Calculated properties

With r²SCAN, we obtain for B$_2$NP (space group Pmn2$_1$) (-2.25% [010] uniaxial strain) (remark: without LO-TO splitting) a highest zone-center phonon frequency of 1030 cm⁻¹. Calculations on ZrNb2ReS8 (space group P3m1) (+1.6% biaxial strain in the (0001) plane) with rVV10 (remark: doubtful) yield a net magnetic moment of 0.1 μB per atom. With HSE, we obtain for RbScGeCl6 (space group P312) (-2.25% biaxial strain in the (10-10) plane) a volume of 32 Å³ per atom. Calculations on BaSrCa$_2$O$_2$Se$_2$ (space group P3m1) with r²SCAN+D3(BJ) yield a theoretical band gap of 3.2 eV. With r²SCAN, we obtain for CaMn$_2$P$_2$ (space group P$\bar{3}$m1) (+1.5% [0001] uniaxial strain) (remark: without LO-TO splitting) a highest zone-center phonon frequency of 350 cm⁻¹. With PET-OMat-S (machine-learned potential), we obtain for Ti2VCN2 (space group Cm) a shear modulus (Hill average) of 150.2 GPa, a Young's modulus (Hill average) of 377.3 GPa, a Poisson's ratio (Hill average) of 0.256, a longitudinal speed of sound in a polycrystal of 9.253 km/s, a transverse speed of sound in a polycrystal of 5.298 km/s and an elastic Debye temperature of 822.9 K. Calculations on PtGaGe (space group F$\bar{4}$3m) (at the lattice parameters of CoGaGe) with HISS yield a density of states within about 0.2 eV of the Fermi level of 0.245 states/eV per atom and a mean Fermi velocity of 12.04 10⁵ m/s. With GGA-PBEsol, we obtain for BeZn4Te5 (space group I-4m2) an elastic Debye temperature of 240.1 K. With GGA-PBEsol, we obtain for Tl$_2$LiYI$_6$ (space group Fm$\bar{3}$m) a volume of 39 Å³ per atom. With GGA-PBEsol, we obtain for SrO3 (space group Aea2) (at 15 GPa) (remark: without LO-TO splitting) a highest zone-center phonon frequency of 956 cm⁻¹. Calculations on RuIr3 (space group Cmmm) with GGA-PBEsol yield an electron-phonon coupling constant λ of 0.430 and an electrons' mean free path at 300 K of 7.932 nm. With GGA-PBEsol, we obtain for Sc2InAl2N5 (space group R-3m) (at 4 GPa) (remark: without LO-TO splitting) a highest zone-center phonon frequency of 724 cm⁻¹. With HSE, we obtain for Zn$_4$Hg$_2$Se$_4$TeS (space group Cm) a theoretical band gap of 0.7 eV. Calculations on MoSTe (space group Cm) (-1.5% [010] uniaxial strain) with PET-OMat-S+D3(BJ) (machine-learned potential) yield a lowest optical phonon at the zone centre (negative if imaginary) of 76.58 cm⁻¹. Calculations on RbFe$_2$As$_2$ (space group I4/mmm) with PBEsol+DMFT yield a largest lasting moment of a d shell in the paramagnet of 1.295 μB, a largest instantaneous moment of a d shell of 2.166 μB and a mass enhancement of the quasiparticles of 3.098. Calculations on HfPtGa (space group P6$_3$/mmc) with r²SCAN yield a density of 14.60 g/cm³, a mean distance to the nearest neighbour of 2.692 Å, a lattice constant a of 4.434 Å, a lattice constant c of 5.925 Å and a mean distance from the Hf site to its 14 nearest neighbours of 2.958 Å. With r²SCAN+D4, we obtain for ZnInGaS$_4$ (space group I$\bar{4}$) (at the lattice parameters of ZnInGaSe$_4$) a static dielectric constant of 9. With LDA, we obtain for BaMgAg (space group P4/nmm) a volume of 29 Å³ per atom. With HISS, we obtain for LiSr$_2$LaSe$_4$ (space group P2/m) a mean electron effective mass of 0.43 electron masses. Calculations on In$_4$Al$_4$NAs$_7$ (space group R3m) with r²SCAN+rVV10 (remark: doubtful: it includes the strain energy of another functional's geometry) yield a formation energy of -0.4 eV per atom. With HISS, we obtain for HfIn$_2$Tl (space group I$\bar{4}$m2) a density of states within about 0.2 eV of the Fermi level of 0.267 states/eV per atom, a mean Fermi velocity of 8.995 10⁵ m/s, a shear modulus (Hill average) of 45.86 GPa, a Young's modulus (Hill average) of 116.5 GPa, an elastic constant C11 of 132.2 GPa and an elastic constant C12 of 79.81 GPa. Calculations on HfTiSe$_2$Te$_2$ (space group P$\bar{3}$m1) with r²SCAN+D3(BJ) yield a lattice constant a of 3.750 Å, a lattice constant c of 12.74 Å, a density of 6.845 g/cm³ and a mean distance to the nearest neighbour of 2.720 Å. With PET-OMat-S (machine-learned potential), we obtain for In5AlN6 (space group P-4m2) a volume of 15 Å³ per atom. Calculations on ScIrGa5 (space group P4/mmm) with MS1 yield a formation energy of -0.6 eV per atom.